Formula & Space group & Case & Theory & Remark & Result \\
\hline
Br2IRb & P63/mmc, #194 & - & rev-vdW-DF2 & without LO-TO splitting & highest-frequency Γ mode without LO–TO splitting 199 cm⁻¹ \\
NiPd2Ta & P4/mmm, #123 & -1.2% isotropic strain within the (001) plane & PET-OMat-S (machine-learned potential) & - & lowest ω_opt(Γ) (< 0 if imaginary) 89.16 cm⁻¹ \\
AlO4Sb & Cmmm, #65 & - & DFT (PBEsol) & - & average volume per atom 10.3 Å3/atom \\
GaSb & - & -1.2% isotropic strain within the (111) plane & DFT (PBEsol) & - & average volume per atom 27.9 Å3/atom \\
MgSe2Sr & R3m, #160 & - & HSE06 hybrid DFT & - & theoretical minimum direct band gap 3.015 eV \\
Sr2MgP2 & Cmc21 & - & DFT-LDA & - & m_e* 0.37 m_0 \\
TiZrV2N4 & P3m1 & on the lattice of TiNbV2N4 & r2SCAN meta-GGA & - & 300 K lattice-scattering resistivity in the basal plane 79.19 μΩ-cm; ρ_c (phonon-limited, 300 K) 43.19 μΩ-cm; e-ph coupling constant 1.033; electron mean free path λ (300 K) 2.280 nm \\
Hf2PdRu & Fm-3m, #225 & - & RPA@r2SCAN & - & E_form -0.65 eV/atom \\